Within r2SCAN, trigonal Ti2ScN3 [P-3m1] is found to have a calculated energy band gap of 0.00 eV.

Within HSE06, smithsonite (ZnCO3) is found to have a calculated energy band gap of 5.77 eV.

tetragonal HgAg2SiTe4 [I-42m] was studied in HSE06, where its calculated energy band gap equals 0.68 eV.

Within r2SCAN, ErCo2Si2 [I4/mmm] (remark: 4f levels left out) is found to have a calculated energy band gap of 0.00 eV.

Within HSE06, hexagonal HoBr2F [P6_3/mmc] (remark: 4f levels left out) is found to have a calculated energy band gap of 5.06 eV.

zincblende Ge0.5Si0.5 [F-43m] was studied in DD-RSH-CAM with spin-orbit coupling, where its calculated energy band gap equals 0.95 eV. In experiments on Ge0.5Si0.5 (alloy, amorphous), the optical gap is 1.43 eV (film, hydrogenated a-Si,Ge:H, about 50 at.% Ge, magnetron sputtered, Tauc plot).

Within G0W0 with spin-orbit coupling, hexagonal In2SrP2 [P6_3/mmc] is found to have a calculated energy band gap of 1.12 eV.

Within r²SCAN+rVV10, monoclinic SiSeS [P2_1/c] is found to have a calculated energy band gap of 3.07 eV.

Within r²SCAN+rVV10, orthorhombic Al4Se3 [Pnnm] is found to have a calculated energy band gap of 0.45 eV.

Within r2SCAN, orthorhombic CuMgSb [Pnma] is found to have a calculated energy band gap of 0.00 eV.

orthorhombic HgKCl3 [Pnma] was studied in HSE06, where its calculated energy band gap equals 4.00 eV.

Within HSE06, monoclinic ZnCa3O4 [Cm] is found to have a calculated energy band gap of 3.79 eV.